When Ga on Mg's site in MgO (space group Fm-3m) (charge 0, spin 1/2, about Oh symmetry, nucleus: Mg with 6 O at 2.06 to 2.11 Å, 4.24 Å from the atom with the most spin, mean of 6 alike) is calculated with HSE (remark: this charge is never the stable one; the isotropic part lacks core polarization), the smallest-magnitude principal value of the ²⁵Mg hyperfine tensor is -6.72 MHz, the ²⁵Mg principal hyperfine coupling constant of intermediate magnitude is -6.72 MHz and the magnesium-25 hyperfine interaction along the principal axis of strongest coupling is -7.68 MHz.